DFT results

BaNi2Ge [Pmmn] was studied in DFT (r2SCAN), where its energy of formation equals -0.39 eV per atom.
Within DFT (r2SCAN), NiSe6I2 [P-1] is found to have an electronic permittivity by r2SCAN of 9.85.
ErIr₂B₂ [Fddd, No. 70] was studied in DFT (PBE), where its energy of formation equals -0.73 eV per atom.
Ta₅Hg [P4/mmm, No. 123] (treated as non-magnetic) was studied in r²SCAN+rVV10, where its energy of formation equals 0.09 eV per atom.
CsK₃Te [Pm-3m, No. 221] was studied in r²SCAN+rVV10, where its energy of formation equals -0.57 eV per atom.
BeSiO₃ [Ibca, No. 73] was studied in G0W0@r²SCAN, where its theoretical excess of the least direct gap over the band gap by G0W0, before the exciton equals 0.00 eV.
HfFe₆Ge₆ [P6/mmm, No. 191] was studied in DFT (PBE), where its net moment equals 0.00 μB per atom.
KLi₂Be₃P₃ [P6₃/mmc, No. 194] was studied in r²SCAN+rVV10, where its energy of formation equals -0.61 eV per atom.
LaMn₁₂B₆ [C2/m, No. 12] was studied in DFT (r2SCAN), where its density equals 6.56 g/cm³, its energy above competing phases equals 82 meV/atom, its cohesive energy equals 4.42 eV/atom and its states at Fermi level equals 0.47 per eV per atom.
AlV₅O₁₀ [P-1, No. 2] was studied in r²SCAN+U, where its net moment equals 0.50 μB per atom.
Within r²SCAN+rVV10, YbLu₂Te₄ [C2/m, No. 12] is found to have a density of 7.46 g/cm³, an energy above competing phases of 18 meV/atom, a cohesive energy of 4.68 eV/atom and a states at Fermi level of 0.24 per eV per atom.
Within DFT (r2SCAN), KMoSn3 [Pm-3m] is found to have a density of 5.48 g/cm³, an energy above competing phases of 240 meV/atom, a cohesive energy of 3.17 eV/atom and a states at Fermi level of 0.54 per eV per atom.
Ni(ClO₂)(SeO₄) [P-1, No. 2] was studied in r²SCAN+U, where its density equals 3.48 g/cm³ and its energy above competing phases equals 73 meV/atom.
Experimentally, SrS (Fm-3m) has a bulk modulus of 58 GPa. Within r²SCAN+rVV10, CsCl-type SrS is found to have a bulk modulus of 59 GPa.
BaV₂F₇ [C2/c, No. 15] was studied in DFT (r2SCAN), where its net moment equals 0.50 μB per atom.
rhombohedral CoZrF₆ was studied in r²SCAN+U, where its bulk modulus equals 11 GPa.